First-principles data

Compound, Symmetry, Case, Method, Remark, Result
ordered SnS1.5Se0.5, "Imm2, no. 44", "aluminum dopant on a tin site (next to 5 S and 1 Se), 25% Al doping", DFT-PBEsol, -, a-axis lattice constant 6.978 Å; lattice parameter b 7.546 Å; c 10.28 Å; average distance from the impurity site to the 6 nearest atoms 2.453 Å; change in cell volume per atom -5.551 %
Ge2ScBiSeTe4, "Cm, no. 8", -, DFT-PBE, -, reciprocal of the direction-averaged inverse hole effective mass 0.234 mₑ; maximum zone-centre vibrational frequency of the computational cell 207.8 1/cm
indium aluminum gallium sulfide In2AlGaS6, "R3, no. 146", -, DFT-PBE, -, "aggregate compressional wave velocity VP 5.268 km s⁻¹; speed of sound (shear waves, polycrystal) 2.586 km s⁻¹; Debye temperature (elastic) 316.1 K"
potassium magnesium nickel fluoride K2MgNiF6, "P4/mmm, no. 123", -, r2SCAN0, -, magnetization M 0.20 Bohr magnetons per atom
tungsten molybdenum vanadium oxide WMo2VO8, "Cm, no. 8", -, rVV10, doubtful, electronic DOS in a window of about ±0.4 eV centered on the Fermi energy 0.171 states/eV per atom
Co4CuSi7, P-43m, -, DFT-PBE, -, mass density 5.292 g/cm3; mean distance to the closest neighbouring atom 2.311 Å; a-axis lattice constant 5.379 Å; mean separation ⟨d⟩ between silicon and its 4 closest neighbors 2.322 Å; mean separation ⟨d⟩ between copper and its 4 closest neighbors 2.385 Å
SnSSe, "P3m1, no. 156", "nanosheet, 1L nanosheet", DFT (LDA), -, reciprocal of the direction-averaged inverse hole effective mass 0.332 mₑ
(10-10) MgZn2-type Be2Cr surface, -, d_slab = 10.9 Å, DFT (LDA), doubtful, electron work function 4.87 eV